Simulation summary

According to r2SCAN+rVV10, the reaction SnCl4(g) → SnCl3* + Cl* (dissociative adsorption) at the two atoms of one dimer (bare Ge and bare Ge) on otherwise H-terminated Ge(001)-(2×1) (2.56 nm² cell) has a r(Sn-Ge), bond formed, in the product geometry of 2.62 Å and a r(Cl-Ge), bond formed, in the product geometry of 2.18 Å.